Simulation summary

r2SCAN+rVV10 shifted to the HSE06 gap predicts that RbTlWS4 [P21/m, monoclinic] has a refractive index at long wavelengths of 2.34, an electronic permittivity of 5.48, a refractive index at 589 nm of 2.54, a birefringence at long wavelengths of 0.040, a birefringence at 589 nm of 0.067 and a Abbe number of 7.7.